Simulation summary

Task: estimate the HSE06@PBE result for monoclinic ordered Mo0.5W0.5O2Cl2 (Pm).
Answer: computed band gap 3.37 eV

Q: What does DFT (PBE) give for N substituting for C (N_C) (site 3 of 4) in trigonal ordered Sn0.25Si0.75C (P3m1) (6.25% N doping) (remark: doubtful)?
A: The net magnetic moment of the simulation cell (spin only) is 0.000 Bohr magnetons and the largest local magnetic moment (spin contribution) is 0.000 Bohr magnetons.

Q: What does DFT (PBE) give for the (010) surface of TiTaAl4 (Amm2) (5.8 Å film)?
A: The electron work function is 4.30 eV.

Q: What does PBE0 give for monoclinic ZnTl2Cl4 (P2_1)?
A: The computed band gap is 5.69 eV.

Task: estimate the DFT (r2SCAN) result for a neutral vacant Ti site (Va_Ti) in rhombohedral HfTiCN (R3m) (simulation box of 28 atoms).
Answer: density of electronic states g(E) within roughly 0.4 eV on either side of the Fermi level 0.189 states/eV per atom

Q: What does r2SCAN+rVV10 give for LiMoC2 (R-3m) (remark: doubtful: it includes the strain energy of another functional's geometry)?
A: The ΔH_f is 0.52 eV atom⁻¹.

Experimentally, In0.5Ga0.5P (phase not stated) has a band gap of 1.83 eV (p-type).
Q: What does DFT (r2SCAN) give for Pb substituting for In (Pb_In) in CuAu-ordered In0.5Ga0.5P (P-4m2) (sublattice concentration 1/8)?
A: The computed width of the largest electronic gap close to E_F is 0.885 eV and the computed gap between the highest occupied and lowest unoccupied levels is 0.000 eV.

Q: What does DFT (PBEsol) give for a (001)-oriented slab of SrO (~13 Å thick, outermost Sr replaced by Mn)?
A: The valence band maximum below the vacuum level is 5.03 eV.

Task: estimate the AM05 result for a (001)-oriented slab of ordered PtGe0.5Si0.5 (thickness: approx. 7 Å, indexing: ordered cell).
Answer: density of electronic states g(E) within roughly 0.2 eV on either side of the Fermi level 0.358 states/eV per atom

Task: estimate the DFT (PBE) result for rhombohedral ordered Ga0.8Al0.2Sb (R3m) (remark: doubtful: the gap is so narrow that the bands may be inverted).
Answer: CBM effective mass 0.02 m_e

Q: What does DFT (PBE) give for AlTi2N MAX phase (11-20) (7.4 Å thick film) (remark: doubtful: it includes the strain energy of another functional's geometry)?
A: The E_surf is 2.37 J m⁻².

Task: estimate the revPBE result for monoclinic ordered Hf0.5Ti0.5H (Pm).
Answer: density of electronic states g(E) within roughly 0.4 eV on either side of the Fermi level 0.567 states/eV per atom

Task: estimate the DFT (r2SCAN) result for monoclinic ordered Cu2MnSi0.5Ge0.5S4 (Pm).
Answer: direction-averaged hole mass m_h (harmonic mean) 0.613 m_e, largest local magnetic moment (spin contribution) 4.338 Bohr magnetons and excess enthalpy over a mechanical mixture of Pmn21 Cu2MnGeS4 and Pmn21 Cu2MnSiS4 0.726 meV/atom

Q: What does DFT (PBE) give for NaLiY2Se4 (C2/m) (remark: doubtful)?
A: The CBM effective mass is 0.46 m_e.

Experimentally, SiO2 (amorphous) has an electron affinity of 0.9 eV (300 K, approximate).
Q: What does HSE06@PBE give for the (100) surface of stishovite (SiO2) (P4_2/mnm) (8.4 Å thick film)?
A: The electron affinity is 3.37 eV.

Task: estimate the MACE-MPA-0 (machine-learned potential) result for monoclinic NbTaScLuO8 (P2).
Answer: mean atomic volume 12.4 Å^3/atom

Task: estimate the DFT (PBE) result for C54-TiSi2 (001) (8.5 Å thick film) (remark: doubtful: it includes the strain energy of another functional's geometry).
Answer: E_surf 1.89 J m⁻²

Q: What does hybrid DFT (HSE06) give for a sheet of Sn2Ge2Se5O3?
A: The electron affinity is 5.33 eV.

Task: estimate the LAK result for rhombohedral Sn6CuAu5 (R-3).
Answer: density of electronic states g(E) within roughly 0.4 eV on either side of the Fermi level 0.338 states/eV per atom

Q: What does PET-MAD-S 1.6 (machine-learned potential) give for ferroelectric orthorhombic HfO2 (100) (5.3 Å thick film)?
A: The E_surf is 1.41 J m⁻².

Task: estimate the rev-vdW-DF2 result for orthorhombic ordered GeS0.5Se0.5 (Pmn2_1).
Answer: bulk modulus 29 GPa

Q: What does PBE+D3(BJ) give for rhombohedral MoSeTe (R3m) (remark: without LO-TO splitting)?
A: The highest optical phonon frequency at Γ is 317 cm-1.

Q: What does PBE+D3 give for monoclinic Cd3SSeTe (010) (Cm) (8.7 Å thick film)?
A: The electron affinity is 4.09 eV.

Task: estimate the PBE+D3(BJ) result for a 2D sheet of monoclinic SnHfS4 (C2/m) (1-layer).
Answer: computed band gap 0.35 eV